First-principles data

AgCu2TeSe (#11)
functional: DFT-r2SCAN
mean Bader basin volume (Ag): 18.8 Å³
mean Bader basin volume (Cu): 12.7 Å³
mean Bader basin volume (Te): 31.2 Å³
mean Bader basin volume (Se): 29.2 Å³

Ba2PtIn (Cm)
functional: r2SCAN+rVV10
mean Bader basin volume (Ba): 46.5 Å³
mean Bader basin volume (Pt): 34.9 Å³
mean Bader basin volume (In): 34.9 Å³

Ti2V5Mo2 (#12)
functional: DFT-r2SCAN
mean Bader basin volume (Ti): 11.7 Å³
mean Bader basin volume (V): 14.4 Å³
mean Bader basin volume (Mo): 19.2 Å³

Ti4Fe (#139)
functional: DFT-r2SCAN
mean Bader basin volume (Ti): 14.8 Å³
mean Bader basin volume (Fe): 17.9 Å³

Pd6Cu5S (#71)
functional: DFT-r2SCAN
mean Bader basin volume (Pd): 15.3 Å³
mean Bader basin volume (Cu): 11.2 Å³
mean Bader basin volume (S): 13.5 Å³

plutonium monosilicide (PuSi) (#62)
functional: DFT-r2SCAN
mean Bader basin volume (Pu): 23.3 Å³
mean Bader basin volume (Si): 21.5 Å³

CaTiIrO6 (#163)
functional: DFT-r2SCAN
mean Bader basin volume (Ca): 12.2 Å³
mean Bader basin volume (Ti): 6.8 Å³
mean Bader basin volume (Ir): 10.6 Å³
mean Bader basin volume (O): 14.0 Å³

KHgCrF6 (#163)
functional: r2SCAN+U
mean Bader basin volume (K): 20.7 Å³
mean Bader basin volume (Hg): 19.8 Å³
mean Bader basin volume (Cr): 7.5 Å³
mean Bader basin volume (F): 16.4 Å³